Task: estimate the HSE result for monoclinic Au4Pt4Ti in Cm, No. 8.
Answer: mean atomic volume 16.1 Å³/atom

Q: What does HSE give for tetragonal Sn4Zn3CaSr2 in P-4m2, No. 115?
A: The DOS near EF (about ±0.4 eV) is 0.200 states/eV per atom.